Calculated properties

optB88-vdW//r²SCAN+rVV10 run on amorphous HfO2 with 6.7×10¹⁴ OH/cm², reaction [C5H7O2]* + HfCl4 → Cl* + [C5H7O2]HfCl3* at a full inhibitor layer of acetylacetone (enol) (bound by Hacac + OH* → C5H7O2* + H2O; 3.3 per nm²), 1.19 nm² supercell (remark: not checked against measurements; one patch of a glass that a learned potential made; the top may be a constrained point on the way into the layer) finished: transition-state energy (relative to the separated reactants) = -0.56 eV